Computed values

At the HSE06 level, Mo$_{2}$Al (space group #164) shows a computed VBM–CBM gap of 0.00 eV.